Simulation summary

indium gallium zinc oxide (P2/m), fluorine–fluorine complex (F_i–F_O), Ga and Zn ordered in rows, charge +1, spin 1/2, on the O site with 2 Ga and 2 Zn at a mean 1.99 Å, about C1 symmetry, nucleus: O with 1 Ga at 1.90 Å and 2 Zn at 2.00 to 2.02 Å, 2.29 Å from the atom with the most spin by r²SCAN on HSE06 geometries => ¹⁷O quadrupolar coupling constant CQ -5.59 MHz, spin-up minus spin-down electron count in the atom's Voronoi cell 0.419 electrons